DFT results

Within r2SCAN meta-GGA, an O atom (bonded to 3 In and 1 Ga; 3.63 Å from the defect) at interstitial H (charge +1; as a hydroxyl; nearest metals Ga at 2.5 Å, In at 2.7 Å, Zn at 2.7 Å, Zn at 2.7 Å and Zn at 2.9 Å) in amorphous InGaZnO_x (In/Ga/Zn molar ratio 1/1/2) (remark: such values missed their lab check; a learned potential made the glass) is found to have a C_Q (e²qQ/h) of ¹⁷O of -2.66 MHz and an EFG asymmetry parameter η of 0.82.

Within r2SCAN meta-GGA, an O atom (bonded to 1 In, 1 Ga and 2 Zn at 1.97 to 2.16 Å) in amorphous InGaZnO_x (In/Ga/Zn molar ratio 1/3/6) (non-defective cell, melt-quench realization 5) (remark: such values missed their lab check; a learned potential made the glass) is found to have a C_Q (e²qQ/h) of ¹⁷O of 4.17 MHz and an EFG asymmetry parameter η of 0.44.